## amorphous InGaZnO4 of low density (5.24 g/cm³), Ga atom (bonded to 4 O at 1.82 to 1.89 Å), defect-free, quenched sample 8
HSE06 on r2SCAN geometries results
remark: such values missed their lab check; a learned potential made the glass
⁷¹Ga NMR quadrupolar coupling parameter C_Q: 11.8 MHz